DFT results

compound, symmetry, method, remark, result, expt.
Ru2OBr2Cl4(101) surface, C2/m, r2SCAN+rVV10, -, γ_surf 0.2 J/m², -
Mn3CuF8, P1, r2SCAN+U, -, magnetic moment per atom 0.0 μB/atom, -
ZnReNb4Si9, C2, r2SCAN meta-GGA, -, shear modulus of elasticity 141.7 GPa; tensile modulus 340 GPa, -
MgNdFrPo3, Cmcm, r2SCAN+rVV10, -, cell volume per atom 42 Å^3/atom, -
Fe2Nb, Fd-3m, r2SCAN meta-GGA, -, formation energy from the elements 0.0 eV atom⁻¹, Fe2Nb (P63/mmc): formation enthalpy = -11.1 kcal/mol (298 K)
BiPtS3, P3, r2SCAN+rVV10, -, cell volume per atom 23 Å^3/atom, -
KTO, Pm-3m, r2SCAN meta-GGA, -, magnetic moment per atom 0.0 μB/atom, -
ZrAlBeBO6, P-1, DD-RSH-CAM with spin-orbit coupling, -, "calculated smallest vertical gap relative to the band gap Eg, both from DD-RSH-CAM 0.00 eV", -
Ta2AgYTe6, P-1, r2SCAN+rVV10, the magnetic order is undecided, "maximum atomic magnetic moment μ_max 0.21 μB; volume magnetization μ0M 0.00 T; abs(P(EF)) 0.00 %; lowest energy among non-FM spin configurations, referenced to FM -1 meV per magnetic atom", -
SnGa2Fe, P4_2/mnm, r2SCAN meta-GGA, -, "maximum atomic magnetic moment μ_max 1.26 μB; volume magnetization μ0M 0.16 T; abs(P(EF)) 100 %; lowest energy among non-FM spin configurations, referenced to FM 18 meV per magnetic atom", -
Ir2TiO7, P2_1/c, r2SCAN+rVV10, -, magnetic moment per atom 0.0 μB/atom, -
Ta5B3, P2/m, r2SCAN meta-GGA, -, cell volume per atom 13 Å^3/atom, -
vanadium beryllide, I4/mmm, r2SCAN meta-GGA, -, cell volume per atom 8 Å^3/atom, -
Os2Si, C2/m, r2SCAN meta-GGA, -, bulk modulus B0 336 GPa, -
Li2PdO6H6(0001) surface, P-3, r2SCAN+rVV10, -, γ_surf 0.4 J/m², -
Co7H, R-3m, r2SCAN meta-GGA, -, shear modulus of elasticity 105 GPa; tensile modulus 269 GPa, -